## Na3Cu2GaO6 (C2/m)
r²SCAN results
atomic volume: 10.8 A^3/atom